C2NTa3 (space group P63/mmc), (20-23) surface plane by DFT (r2SCAN) → surface energy γ 2.72 J/m²
La3CuO6 (space group P2/m), (110) surface by r2SCAN+U → surface energy γ 0.80 J/m²
Ti3Sn (space group Cmcm), (001) surface by DFT (r2SCAN) → surface energy γ 1.61 J/m²
FHO (space group P212121), (011) surface plane by r2SCAN+rVV10 → surface energy γ 0.15 J/m²
O8Sn3Ti (space group Pc), (100) surface plane by DFT (r2SCAN) → surface energy γ 1.36 J/m²
Te3Tl (space group Im-3m), (221) surface plane by r2SCAN+rVV10 (remark: perhaps lowered by a distortion) → surface energy γ 0.28 J/m²
S8SrTiTl5V (space group P21212), (001) surface plane by r2SCAN+rVV10 → surface energy γ 0.31 J/m²
Cr2Ni2O9Ti2 (space group P-3c1), (0001) surface plane by r2SCAN+U → surface energy γ 1.47 J/m²